r²SCAN+rVV10 gives ordered PdI₀.₅Br₀.₅Cl (#7) a mean atomic volume of 25.7 Å³/atom.